Calculated properties

Compound, Space group, System, Method, Remark, ¹⁷⁷Hf Fermi contact hyperfine interaction [MHz], ¹⁷⁷Hf dipolar HFC A_dip (A∥ = A_iso + 2A_dip) [MHz]
monoclinic HfO2, P21/c, "Nb on Hf's site next to interstitial N, charge -1, spin 1/2, about C1 symmetry, nucleus: Hf with 7 O at 2.03 to 2.86 Å and 1 N at 2.18 Å, 3.53 Å from the atom with the most spin", PBEsol on HSE06 geometries, hardly checked against measurements for such a metal; this charge is never the stable one; the isotropic part lacks core polarization, 34.5, 0.83
HfZrO4, Pc, "Al on Hf's site next to Ga on Hf's site, polar orthorhombic phase, Hf and Zr in alternate (001) planes, charge -1, spin 1/2, about C1 symmetry, nucleus: Hf with 7 O at 2.05 to 2.30 Å, 3.59 Å from the atom with the most spin", r2SCAN on HSE06 geometries, this charge is never the stable one; the isotropic part lacks core polarization, -9.09, 0.49